First-principles data

HISS predicts that interstitial H in amorphous Ga-Zn oxide (Ga:Zn = 1:2) (156-atom sample no. 1, Fermi level at the conduction band minimum, against ½H2) (remark: a learned potential made the glass; not checked against measurements) has a formation energy of the most favorable site in the +1 charge state of -0.14 eV.
HSE06 hybrid DFT predicts that the P-on-S substitutional defect in unsupported monolayer 2H-WS2 subjected to 2% equibiaxial compression (remark: depends on the cell's size; such values missed their lab check) has an acceptor level (0/−1) above E_v of 0.60 eV, an acceptor level (0/−1) below E_c of 1.95 eV and an ε(0/-1) vs. vacuum of -5.43 eV.